Simulation summary

- CO2 phase III, under an applied pressure of 2 GPa: EV93 mean electron effective mass 1.06 electron masses
- tetragonal TaZr4W5 [#123], cell parameters taken from TaNb4W5: DFT (r2SCAN) density of states within about 0.2 eV of the Fermi level 1.239 states/eV per atom
- monoclinic Ir3RhAl4 [#10]: DFT (r2SCAN) reflectance at 589 nm 53.53 %, refractive index at 589 nm 2.743, extinction coefficient at 589 nm 3.099, refractive index at 193 nm 2.122, extinction coefficient at 193 nm 1.701
- orthorhombic Ni7Ge [#25]: DFT (PBEsol) density of states within about 0.2 eV of the Fermi level 1.588 states/eV per atom, spin polarisation near the Fermi level -57.03 %, largest spin moment on one atom 0.548 μB
- hexagonal Zr6RuIn2 [#189]: hybrid DFT (HSE06) density of states within about 0.2 eV of the Fermi level 0.911 states/eV per atom, shear modulus (Hill average) 41.37 GPa, Young's modulus (Hill average) 109.6 GPa, elastic constant C11 153.7 GPa, elastic constant C12 94.56 GPa, elastic constant C13 69.72 GPa
- Ru7Co [Fm-3m], -1.6% biaxial strain in the (001) plane: TASK density of states within about 0.2 eV of the Fermi level 0.971 states/eV per atom
- monoclinic AlGaTeSSe [#7], strained +2.25% in shear between [100] and [010]: DFT (r2SCAN) hole mass (harmonic mean over directions) 0.565 m_e, energy relative to the unstrained cell 1.178 meV/atom, shear stress 0.583 GPa
- tetragonal Mo2Mn [#139]: LDA (VWN) (remark: not the ground state) density of states within about 0.2 eV of the Fermi level 1.273 states/eV per atom, mean Fermi velocity 3.287 10⁵ m/s, spin polarisation near the Fermi level 43.75 %, largest spin moment on one atom 1.487 μB
- monoclinic ordered InSe0.5S0.5 [#10]: DFT (r2SCAN) (remark: doubtful: it relaxed to a cell whose proportions differ from the given one's by over 8%) mean electron effective mass 0.32 electron masses
- orthorhombic C2H2N2O [#62], under an applied pressure of 3 GPa: G0W0+BSE binding energy of the lowest direct exciton 2.776 eV, energy of the lowest bright exciton 6.117 eV, refractive index at 589 nm with excitons 1.669
- tetragonal YMnFeGe2 [#119], biaxially strained by +1.5% in the (001) plane: DFT (PBEsol) net magnetic moment 0.56 μB per atom
- monoclinic SrCF [#12]: hybrid DFT (HSE06) calculated smallest direct gap 5.206 eV
- monoclinic ordered InP0.4As0.4Sb0.2 [#5]: MACE-MPA-0 (machine-learned potential) lowest optical phonon at the zone centre (negative if imaginary) 58.68 cm⁻¹
- orthorhombic Fe2PtNi5 [#65], biaxially strained by +1% in the (001) plane: EAM (force field) volume 11.3 Å³ per atom
- gamma-PdCl2 [#14]: rVV10 mean electron effective mass 0.63 electron masses
- Hf2Mg2C [R-3m]: PET-MAD-S 1.6 (machine-learned potential) (remark: without LO-TO splitting) highest zone-center phonon frequency 592 cm⁻¹
- TlSeS [P21/c], at 1.5 GPa: HSE12s calculated band gap 1.00 eV
- Co2Pt [Cmcm], -3.6% uniaxial strain along [100]: hybrid DFT (HSE06) density of states within about 0.2 eV of the Fermi level 0.318 states/eV per atom, spin polarisation near the Fermi level -21.38 %, largest spin moment on one atom 2.220 μB
- rhombohedral Pb4Sn3Te7 [#160]: SevenNet-0 (machine-learned potential) (remark: without LO-TO splitting) highest zone-center phonon frequency 139 cm⁻¹
- trigonal Au4In3Sb3 [#156], biaxially strained by -2% in the (0001) plane: DFT (r2SCAN) density of states within about 0.2 eV of the Fermi level 0.350 states/eV per atom, energy relative to the unstrained cell 5.630 meV/atom, mean in-plane stress, positive in tension -1.858 GPa
- orthorhombic VRuFePt [#47]: MACE-MPA-0 (machine-learned potential) (remark: without LO-TO splitting) highest zone-center phonon frequency 199 cm⁻¹
- orthorhombic HfNb6C2N5 [#44], under an applied pressure of 8 GPa: PET-MAD-S 1.6 (machine-learned potential) volume 10.8 Å³ per atom
- rhombohedral BAl6N6Sb [#160]: hybrid DFT (HSE06) calculated band gap 0.00 eV
- rhombohedral Mg2Cd5Te7 [#160], biaxially strained by +2.25% in the (0001) plane: HSE12s calculated band gap 1.70 eV